DFT results

When Sn2OF5 in C2/m is calculated with r²SCAN+rVV10, the magnetization M is 0.0 μB/atom. When Sr2TmTaO6 in P21/c is calculated with DFT (r2SCAN) (remark: 4f moments left out), the magnetization M is 0.0 μB/atom. When BaMgBiF in P4/nmm is calculated with r²SCAN+rVV10, the magnetization M is 0.0 μB/atom. We ran HSE06+D3 on chalcopyrite LiGaTe2 in I-42d and found that its magnetization M is 0.0 μB/atom. We ran r²SCANh on Sr3Ta2O8 in R-3m and found that its magnetization M is 0.0 μB/atom. When KBaTa2O6 in P4/mmm is calculated with DFT (r2SCAN), the magnetization M is 0.0 μB/atom. We ran DFT (r2SCAN) on KNi2In9 in P6/mmm and found that its magnetization M is 0.0 μB/atom. When SrBiO2I in Cmcm is calculated with r²SCAN+rVV10, the magnetization M is 0.0 μB/atom. We ran DFT (r2SCAN) on Ag2ZnSiTeSe3 in Cm and found that its magnetization M is 0.0 μB/atom. We ran r²SCAN+U on Mn3Sn(PO4)4 in Pm and found that its magnetization M is 0.0 μB/atom. We ran DFT (r2SCAN) on Sc3Ge in Pm-3m and found that its magnetization M is 0.7 μB/atom. We ran DFT (r2SCAN) on Bi24Nb2O41 in P222 and found that its magnetization M is 0.0 μB/atom. When CaNi2Ge2 in I4/mmm is calculated with DFT (r2SCAN), the magnetization M is 0.0 μB/atom. We ran r²SCAN+rVV10 on KNaSe in Pnma and found that its magnetization M is 0.0 μB/atom. When Sr2MgAl7 in P-4m2 is calculated with DFT (r2SCAN), the magnetization M is 0.0 μB/atom. When Cu3In2GaSe6 in C2 is calculated with hybrid DFT (HSE06), the magnetization M is 0.0 μB/atom.